Calculated properties

[HSE06 (partly with r²SCAN force constants) + T-matrix and Boltzmann transport] zincblende BN, La-on-B substitution, charge state +2, free-carrier scattering neglected, defect concentration 1 × 10²⁰ cm⁻³ (remark: the same calculation in r2SCAN missed its lab check on dopants that give free carriers; the defect's scattering is probably a little low; from a small supercell, whose images affect the defect strongly): κ_lat at 300 K with boundary scattering (L = 20 nm) = 52.7 W m⁻¹ K⁻¹, κ_lat at 300 K with boundary scattering (L = 100 nm) = 118 W m⁻¹ K⁻¹, κ_lat at 300 K with boundary scattering (L = 1000 nm) = 185 W m⁻¹ K⁻¹
[r²SCAN+rVV10//rev-vdW-DF2] reaction Ni(iPr-dad)2* → Ni(iPr-dad)* + iPr-dad* on Ni/Si-terminated NiSi(111) precovered with 2.6 Si per nm², 1.54 nm² cell, iPr-dad: 1,4-diisopropyl-1,4-diazabutadiene (remark: the same calculation in rev-vdW-DF2 missed its lab check on clean surfaces' barriers; the saddle has no imaginary mode on a rigid slab; the surface itself rearranges; the clean surface's value is doubtful; DFT didn't follow the whole path; it binds differently on the clean surface): ΔE_TS relative to the clean surface (gas-phase reference for both) = 0.45 eV
[harmonic transition-state theory on optB88-vdW//rev-vdW-DF2] the reaction SiH3CH3* → CH3* + SiH3* on Si-terminated tetragonal MoSi2(112) precovered with 4.0 N(CH3)2 per nm², 1.24 nm² cell (remark: the same calculation in rev-vdW-DF2 missed its lab check on clean surfaces' barriers; the barrier may be too low, as DFT didn't follow the whole path): decadic logarithm of the forward rate coefficient in s⁻¹ at 200 °C = -6.8, decadic logarithm of the forward rate coefficient in s⁻¹ at 300 °C = -3.3, decadic logarithm of the forward rate coefficient in s⁻¹ at 400 °C = -0.9, log10(reaction probability per collision from the gas) at 300 °C, site blocking by the layer ignored = -15.1
[DFT-r2SCAN] rhombohedral AlLaO3, Si-on-Al substitution adjacent to a N-on-O substitution, charge +4, C1 symmetry, local vibrational mode: the 4th highest of 5 found about its light atoms: KE(defect N)/KE(mode) = 0.27, proportion of the vibrational mode's kinetic energy carried by an O neighbour 1.60 Å away from the Si of the defect (greatest share of 3 such neighbours) = 0.22, proportion of the vibrational mode's kinetic energy carried by an O neighbour 1.60 Å away from the Si of the defect (2nd greatest share of 3 such neighbours) = 0.21, fraction of the mode's kinetic energy on an O atom 1.60 Å from the defect's Si (3rd largest fraction among 3 such atoms) = 0.11, mode kinetic energy fraction on O at 1.45 Å from the defect's N = 0.09, mode kinetic energy fraction on O at 1.47 Å from the defect's N = 0.07